DFT results

Formula & System & Theory & Copper 2p3/2 electron binding energy below the Fermi level after calibration against a single experimental peak [eV] & Cu 2p3/2 CLS relative to the substrate component [eV] & Initial-state term of ΔEB(Cu 2p3/2) relative to the substrate line [eV] & Final-state term of ΔEB(Cu 2p3/2) relative to the substrate peak [eV] \\
\hline
bare Cu(111) slab & surface Cu atom (bonded to H and 9 Cu; level with the adsorbate-free surface's top heavy atom; one of 3 alike) beside adsorbed atomic H, areal coverage of 1.14 per square nanometer & r2SCAN ΔSCF on r2SCAN+rVV10 geometries & 932.69 & -0.11 & -0.14 & 0.03 \\